Relaxed structures from a DFT study of the gas-phase silylation MgCp2 + SiH4 → Mg(SiH3)Cp + CpH

They can include metastable forms and fragments. Learned potentials proposed many of the starting structures.

A free molecule (5 C, 8 H, 1 Mg and 1 Si atoms, singlet), relaxed in ωB97X-D3(BJ):
15
pbc="F F F"
Mg 0.447 -0.252 0.131
C -1.384 -0.093 -1.277
H -1.56 -0.785 -2.102
C -0.665 1.133 -1.353
H -0.193 1.545 -2.246
C -0.705 1.746 -0.07
H -0.269 2.711 0.193
C -1.448 0.899 0.799
H -1.681 1.101 1.846
C -1.867 -0.237 0.053
H -2.479 -1.06 0.427
Si 2.578 -1.465 0.785
H 3.544 -1.62 -0.347
H 2.338 -2.85 1.294
H 3.344 -0.772 1.867
